PBEsol predicts that Sc5In2N7 [C2/m] (C2/m order with 48% unlike pairs) has an energy relative to the C2/m ordering with 38% unlike pairs of 7.334 meV/atom.